Computed values

Crystal & Symmetry & System & Method & Remark & Result \\
\hline
Ba3TiS4O & R3m & - & TASK & doubtful & hole conductivity effective mass (directional harmonic mean) 2.386 m₀ \\
CdHg3Se3Te & R3m & - & r²SCAN+SOC & - & ΔHf -0.4 eV/atom \\
Sc4CuRuAg4 & Cmmm & - & HSE06 hybrid DFT & - & computed electronic band gap 0.0 eV \\
CaPb4Se2S3 & C2/m & - & r2SCAN meta-GGA & - & mean high-frequency relative permittivity 11.72; isotropically averaged refractive index n(λ → ∞) 3.424 \\
BaHAt & P4/nmm & - & WC & - & computed electronic band gap 2.5 eV \\
Al3BN2P2 & P-4m2 & +1.6% biaxial strain in the (001) plane & PET-OMat-S+D3(BJ) (machine-learned potential) & - & strain energy per atom 3.896 meV per atom; average in-plane normal stress (+ tensile, − compressive) 3.003 GPa \\
SnO2 & Pbca & (001) in-plane biaxial strain of +0.5% & HSE06 hybrid DFT & - & wavenumber of the lowest-lying optical phonon at the Brillouin zone centre (negative if imaginary) 65.74 1/cm \\
PtAu5 & Cmmm & -2.4% biaxial strain in the (100) plane & HSE06 hybrid DFT & - & V/N 17 Å³ per atom \\
CoNi2Pd & R-3m & - & HSE06 hybrid DFT & doubtful: the cells may be in different spin or electronic states, so their differences needn't come from the stated change & V/N 13 Å³ per atom \\
VNb2Mo5 & I4/mmm & - & r²SCAN+SOC & - & electronic DOS in a window of about ±0.2 eV centered on the Fermi energy 0.499 states/eV per atom \\
ordered Mg0.25Cd0.25Zn0.5S & R3m & - & r2SCAN meta-GGA & - & V/N 22 Å³ per atom \\
Mg5ZnS2Se2Te2 & P1 & - & DFT (PBEsol) & - & V/N 26 Å³ per atom \\
K2Li4LaAcAs4 & C2/m & - & SCAN+rVV10 & doubtful: it includes the strain energy of another functional's geometry & alloy formation enthalpy from the P-3m1 parent compounds KLi2AcAs2 and KLi2LaAs2 2.670 meV per atom \\
ordered Hf0.5Ti0.5S0.25Se1.75 & P3m1 & - & r²SCAN+D3(BJ) & without LO-TO splitting & highest phonon wavenumber at q = 0 (without LO–TO splitting) 322 1/cm \\
GaAlB2N4 & R3m & -0.5% biaxial strain in the (0001) plane & DFT (PBEsol) & - & strain energy per atom 0.806 meV per atom; average in-plane normal stress (+ tensile, − compressive) -2.844 GPa \\
InGa2Te2Se & Cm & (001) in-plane biaxial strain of +3% & PBEsol+D3(BJ) & - & computed direct band gap 1.035 eV \\